{"formula": "In3AsSb2", "sg": "Imm2, no. 44", "xc": "PBEsol", "calculated band-gap energy [eV]": 0.00}
{"formula": "LiGaS2", "sg": "P3m1", "case": "(11-20) surface, 3.8 Å film", "xc": "PET-MAD-S 1.6 (machine-learned potential)", "surface energy σ [J/m^2]": 0.27}
{"formula": "InGa3As3Sb", "sg": "Cm", "xc": "MACE-MPA-0 (machine-learned potential)", "bulk modulus K [GPa]": 52}
{"formula": "Cd2Bi2O4BrCl", "sg": "Pm", "xc": "r2SCAN+D3(BJ)-ATM", "directional harmonic mean hole mass ⟨1/m_h*⟩⁻¹ [m₀]": 1.954, "alloy formation enthalpy from the P21/m parent compounds CdBiO2Cl and CdBiO2Br [meV per atom]": 1.657}
{"formula": "InN(10-10)", "case": "9.3 Å thick", "xc": "PBE", "CBM depth below vacuum [eV]": 4.78, "lab value": "InN (P63mc): electron affinity 5.8 eV"}
{"formula": "Ge2PbC3", "sg": "P3m1, no. 156", "case": "atomically thin sheet, 1 ML", "xc": "rev-vdW-DF2", "ΔE_f [eV/atom]": 0.93}
{"formula": "ordered Hf0.5Zr0.5N(11-20)", "sg": "P-6m2, no. 187", "case": "7.9 Å thick", "xc": "PET-OMAD-S (machine-learned potential)", "surface energy σ [J/m^2]": 2.53}
{"formula": "ordered Ta0.5Nb0.5C(11-20)", "sg": "R-3m, no. 166", "case": "6.3 Å thick", "xc": "PBEsol", "surface energy σ [J/m^2]": 3.53}
{"formula": "AgCd", "sg": "R-3m", "xc": "PBEsol", "N(E) within ~0.4 eV of E_F [states/eV per atom]": 0.251, "ħω_p (directional average) [eV]": 9.188, "unscreened plasma energy in the basal plane [eV]": 9.171, "c-axis Drude plasma frequency [eV]": 9.223, "orientationally averaged ρλ figure of merit [10⁻¹⁶ Ω m²]": 8.926, "ab-plane ρ × λ [10⁻¹⁶ Ω m²]": 8.952}
{"formula": "Ag2CeAs2", "sg": "P-3m1", "xc": "PBE", "calculated minimum direct band gap [eV]": 0.464}
{"formula": "NiMoP2", "sg": "P63/mmc", "case": "(10-10) surface, 14.5 Å film", "xc": "r2SCAN", "N(E) within ~0.2 eV of E_F [states/eV per atom]": 0.415}
{"formula": "In2AlScO6", "sg": "Cm, no. 8", "xc": "SCAN", "electron band mass [m₀]": 0.32}